Computed values

DFT (r2SCAN) run on Au2ZnSiSe2S2 (C2) finished: compression modulus = 42 GPa
PET-OMat-S (machine-learned potential) run on Hg3S2Se (R3m) finished: compression modulus = 46 GPa
DFT (PBEsol) run on Y3CoNi2 (P4/mmm) finished: compression modulus = 94 GPa
DFT (PBEsol) run on Rh3Pd3Zn3InGa2 (Cmm2) finished: compression modulus = 179 GPa
DFT (PBEsol) run on ScZrTi2As2 (I4mm) finished: compression modulus = 131 GPa
PET-MAD-S 1.6 (machine-learned potential) run on CsCaLaCl6 (P312) finished: compression modulus = 12 GPa
DFT (PBEsol) run on Li2CaSe2 (P-3m1) finished: compression modulus = 43 GPa
SevenNet-0 (machine-learned potential) run on Sn4SSe2Te (Cmmm) finished: compression modulus = 44 GPa
DFT (PBEsol) run on V2Pt3 (I4/mmm) finished: compression modulus = 269 GPa
rVV10 run on NaAlP2S6 (C2) finished: compression modulus = 31 GPa
DFT (PBEsol) run on MgSn2P2 (Cmc21) finished: compression modulus = 43 GPa
PET-MAD-S 1.6 (machine-learned potential) run on Ti3TaGe2 (P-3m1) finished: compression modulus = 140 GPa
DFT (PBEsol) run on ScAl2Si (Cmcm) finished: compression modulus = 95 GPa
HSE06+D3(BJ) run on Ga2TeSH2 (P1) (remark: doubtful: the cell is unstable against strain in DFT) finished: compression modulus = 19 GPa
hybrid DFT (HSE06) run on Mg2CdZnS4 (Cm) finished: compression modulus = 62 GPa
DFT (PBEsol) run on Ag3TaS3Se (R3m) finished: compression modulus = 28 GPa
DFT (PBEsol) run on CrIr5 (P-62m) finished: compression modulus = 374 GPa
hybrid DFT (HSE06) run on Mg3Sc2Ru (P4/mmm) finished: compression modulus = 59 GPa
MACE-MPA-0 (machine-learned potential) run on Ga7N2P4As (R3m) finished: compression modulus = 82 GPa
DFT (PBEsol) run on CuTl3As2Se2 (P-4m2) finished: compression modulus = 50 GPa
PET-OMAD-S (machine-learned potential) run on Ru3Si2 (P-3m1) finished: compression modulus = 218 GPa
SevenNet-l3i5 (machine-learned potential) run on Ta3W2Mo (P4/mmm) finished: compression modulus = 252 GPa
DFT (PBEsol) run on Mg4Cu4As3P (I4mm) finished: compression modulus = 88 GPa
DFT (PBEsol) run on ZnZrO3 (R-3) finished: compression modulus = 166 GPa
PET-OMat-S (machine-learned potential) run on CaPd2Sn (R-3m) finished: compression modulus = 56 GPa
hybrid DFT (HSE06) run on Sc2RuNi (P4/mmm) finished: compression modulus = 130 GPa
EAM (force field) run on CoNiAgCu (Pmm2) finished: compression modulus = 127 GPa
DFT (PBEsol) run on HfWCu4 (F-43m) finished: compression modulus = 186 GPa
DFT (PBEsol) run on BiSb3Ge2O10 (P1) finished: compression modulus = 62 GPa
DFT (PBEsol) run on K2AuBr2Cl2 (Cmmm) finished: compression modulus = 13 GPa
PET-MAD-S 1.6 (machine-learned potential) run on Rb2CaCdAs2 (P-4m2) finished: compression modulus = 26 GPa
DFT (PBEsol) run on Ti2NbSn (Ama2) finished: compression modulus = 139 GPa